First-principles data

With HSE06 hybrid DFT, we obtain for the (001) surface plane of Ag2Mg4Sr in P42/mnm, #136 (11.4 Å film) (remark: doubtful) a DOS near EF (about ±0.2 eV) of 0.339 states/eV per atom.

With GGA-PBEsol, we obtain for the (110) surface of CaY4Rh5 in P4/mmm (7.2 Å film) a DOS near EF (about ±0.2 eV) of 0.713 states/eV per atom.

Calculations on the (110) surface plane of Zn3Ni2Pd2 in R-3m, #166 (10.5 Å film) with GGA-PBEsol yield a DOS near EF (about ±0.2 eV) of 0.516 states/eV per atom.

Calculations on a (001) film of Fe4Co3 (about 10 Å thick ({100} on the underlying cubic axes), with Cr for the outermost Fe) with GGA-PBEsol yield a DOS near EF (about ±0.2 eV) of 1.122 states/eV per atom and a highest spin moment of any atom of 2.796 μB.